At the DFT (PBEsol) level, CoVSi (space group F-43m) shows a B_0 of 210 GPa.
According to hybrid DFT (HSE06), AlGaYLa (space group F-43m) has a B_0 of 60 GPa.